formula; symmetry; case; theory; remark; result
gallium(III) nitride; -; arsenic atom occupying a gallium lattice site, charge +2; r2SCAN meta-GGA; -; "As–N interatomic distance (4 closest N neighbours) 1.84 angstrom; force constant k of the As–N stretch (4 nearest N atoms) 12.7 eV/Å²"
BN; F-43m; As on B's site, charge +1, 1 unpaired electron; HSE06 hybrid DFT; from a small supercell, whose images affect the defect strongly; "As–N interatomic distance (3 closest N neighbours) 1.76 angstrom; force constant k of the As–N stretch (3 nearest N atoms) 22.1 eV/Å²; 4th shortest As–N interatomic distance 1.83 angstrom; bond-stretching force constant k between As and its 4th closest N atom 15.3 eV/Å²"